Calculated properties

r2SCAN gives the (101) surface of ytterbium palladium silicide (YbPd2Si2) (I4/mmm) (top layer a half layer of Yb, then Pd) a specific surface energy of 1.44 J/m2. r2SCAN+rVV10 with HSE06 band edges gives a N dopant on a Te site in Cd2Mg2TeSe3 (C2) (in the growth that favours it most) (remark: further charges may be stable) a formation energy (EF = Eg/2) of 2.31 eV. r2SCAN gives the (001) surface of Y-Hf-Ru compound YHfRu2 (P4/mmm) (top layer Y, then Ru and, on the other side, top layer Ru, then Hf) a mean surface excess energy per unit area of 2.17 J/m2 and a directionally averaged mean tensile surface stress f of 1.2 N/m. r2SCAN predicts that the (10-11) surface of nickel manganese oxide (NiMn2O6) (P-31m) (top layer O, then O and Mn) has a specific surface energy of 0.89 J/m2. r2SCAN predicts that the (110) surface of V-W compound V5W3 (Cmmm) (top layer 2 V, then VW) has a vacuum work function of 3.71 eV. DD-RSH-CAM gives a H interstitial in calcium magnesium selenide (CaMgSe2) (R-3m) a (1+/1-) CTL above the VBM of 2.07 eV and a (1+/1-) CTL below the CBM of 1.86 eV. r2SCAN predicts that the (001) surface of Lu-Zn compound LuZn2 (Imma) (top layer 2 Zn, then Lu) has a vacuum work function of 4.25 eV. r2SCAN gives the (101) surface of MgP2 (P43212) (ending in MgP over P) a specific surface energy of 0.85 J/m2. r2SCAN predicts that the (100) surface of yttrium gallium carbide (Y3GaC) (Pm-3m) (top layer Y2C, then YGa) has a vacuum work function of 3.29 eV. r2SCAN+rVV10 predicts that AuTe2F (Cm) has a heat of formation of -0.68 eV/atom. r2SCAN predicts that a (100)-oriented UGeS surface (P4/nmm) (top layer UGeS, then UGeS) has a vacuum work function of 3.82 eV. DD-RSH-CAM predicts that interstitial O in tetrabasic lead sulfate (Pb5O8S) (remark: further charges may be stable) has a (2+/0) CTL above the VBM of 1.23 eV, a (2+/0) CTL below the CBM of 3.03 eV, a (0/2-) CTL above the VBM of 2.08 eV and a (0/2-) CTL below the CBM of 2.18 eV. r2SCAN with HSE06 band edges gives Mn on Sc's site in B-type Sc2O3 (C2/m) (site 4i at 0.47 0 0.18) (remark: further charges may be stable) an E_ZPL (electron capture, initial charge +1) of 2.70 eV, an E_rel (e⁻ capture at q = +1) of 1.30 eV, an average phonon energy ⟨ħω⟩ for electron trapping at a defect of charge +1 of 66 meV, a lower limit on the Huang–Rhys factor for electron capture by a center of charge +1 of 19.6, a classical electron capture barrier for charge state +1 of 0.38 eV and a peak emission energy Eem for electron capture at charge +1 (if radiative) of 1.41 eV. DD-RSH-CAM gives a K dopant on a C site in 4H-SiC (site 2b at 1/3 2/3 0.44) (remark: further charges may be stable) a (3+/2+) CTL above the VBM of 1.15 eV, a (3+/2+) CTL below the CBM of 2.21 eV, a (2+/1+) CTL above the VBM of 1.73 eV, a (2+/1+) CTL below the CBM of 1.63 eV, a (1+/0) CTL above the VBM of 2.36 eV and a (1+/0) CTL below the CBM of 1.00 eV. HSE06 gives a random alloy of Fe0.25In1.75O3 (R-3c) a computed band-gap energy of 2.76 eV. r2SCAN+rVV10 with HSE06 band edges gives Mo on Ta's site in TaI2Cl3 (P-1) a (1+/0) CTL above the VBM of 0.48 eV, a (1+/0) CTL below the CBM of 1.96 eV, a (0/1-) CTL above the VBM of 1.56 eV and a (0/1-) CTL below the CBM of 0.88 eV. r2SCAN+rVV10 predicts that a random alloy of Mo0.95Zr0.05Se2 (R3m) has an average Mo–Se nearest-neighbor distance of 2.53 Å and an average Zr–Se nearest-neighbor distance of 2.64 Å. r2SCAN with HSE06 band edges gives a Co dopant on an As site in Cu4KAsS4 (P21) (in the growth that favours it most) (remark: further charges may be stable) a formation energy (EF = Eg/2) of 1.60 eV. HSE06 gives He migration by the interstitial mechanism in InP (F-43m) (zinc-blende, charge 0) a migration barrier for 3D diffusion of 0.52 eV. r2SCAN gives a neutral Ge vacancy defect in yttrium palladium germanide (YPd2Ge2) (I4/mmm) (Ge-rich) a formation enthalpy of 1.90 eV. r2SCAN predicts that a neutral La vacancy defect in La-Ni-Zn compound La3Ni3Zn (Cmcm) (site 8f at 0 0.29 0.1, La-rich) has an E_f (unrelaxed) of 2.59 eV and a change in total magnetization of 0.0 Bohr magnetons. r2SCAN with HSE06 band edges gives a Cr dopant on a Bi site in BiBaBS4 (C2/m) (in the growth that favours it most) a formation energy (EF = Eg/2) of 1.11 eV. HSE06 gives a (100)-oriented Zn4Se3S surface (P-43m) (top layer a half layer of Zn, then 2 Se, from the bulk band edges) an ionization energy of 5.98 eV. HSE06 predicts that a C dopant on an O site complexed with a Be dopant on a Ga site in monoclinic Ga2O3 has a complex binding energy (n-type limit, EF = Ec, positive means attraction) of -1.44 eV and a complex binding energy (neutral pair from neutral constituents, positive means attraction) of 1.12 eV.